Computed values

With hybrid DFT (HSE06), we obtain for the (100) surface of CaMgGa2Al (space group I-4m2) (d_slab = 6.4 Å) an electronic DOS in a window of about ±0.2 eV centered on the Fermi energy of 0.485 states/eV per atom.
With optB88-vdW, we obtain for the (010) surface of Ag5Cu4 (space group Fmmm) (d_slab = 8.1 Å) an electronic DOS in a window of about ±0.2 eV centered on the Fermi energy of 0.326 states/eV per atom.
Calculations on VGaO2 (space group R-3m) with DFT (PBEsol) yield an electronic DOS in a window of about ±0.2 eV centered on the Fermi energy of 0.632 states/eV per atom and a ⟨vF⟩ of 3.031 10⁵ m/s.
Calculations on the (11-20) surface of SrYZn2Ga2 (space group P-3m1) (6.7 Å film) with HISS yield an electronic DOS in a window of about ±0.2 eV centered on the Fermi energy of 0.601 states/eV per atom.
Calculations on La2Au2Ga (space group P4/mbm) with hybrid DFT (HSE06) yield an electronic DOS in a window of about ±0.2 eV centered on the Fermi energy of 0.615 states/eV per atom.
Calculations on In2BPAs2 (space group Imm2) with v2-sregTM yield an electronic DOS in a window of about ±0.2 eV centered on the Fermi energy of 0.044 states/eV per atom.
With DFT (r2SCAN), we obtain for the (11-20) surface of MgIr2Zn6 (space group R-3m) (d_slab = 7.3 Å) (remark: doubtful) an electronic DOS in a window of about ±0.2 eV centered on the Fermi energy of 0.324 states/eV per atom.
With DFT (PBEsol), we obtain for the (11-20) surface of AgSb3 (space group R-3m) (d_slab = 12.6 Å) (remark: doubtful: the cell's symmetry or starting geometry may have kept it from a lower structure) an electronic DOS in a window of about ±0.2 eV centered on the Fermi energy of 0.575 states/eV per atom.
Calculations on the (100) surface of Y3Co (space group Pnma) (d_slab = 6.9 Å) with DFT (r2SCAN) yield an electronic DOS in a window of about ±0.2 eV centered on the Fermi energy of 0.867 states/eV per atom.
With v2-sregTM, we obtain for Y2FeC2 (space group C2/m) an electronic DOS in a window of about ±0.2 eV centered on the Fermi energy of 0.590 states/eV per atom, a spin polarization near EF of 4.90 % and a max. atomic spin moment ms of 1.003 μ_B.
With DFT (r2SCAN), we obtain for the (001) surface of Ti2NbPt3 (space group Imma) (d_slab = 11.8 Å) an electronic DOS in a window of about ±0.2 eV centered on the Fermi energy of 0.814 states/eV per atom, a spin polarization near EF of 12.31 % and a max. atomic spin moment ms of 0.995 μ_B.
With mBEEF, we obtain for the (10-10) surface of TiNbSi (space group P-62m) (17.6 Å film) an electronic DOS in a window of about ±0.2 eV centered on the Fermi energy of 0.614 states/eV per atom.